{"formula": "InLu2N3", "sg": "P-3m1", "xc": "HSEsol", "calculated bandgap [eV]": 2.19}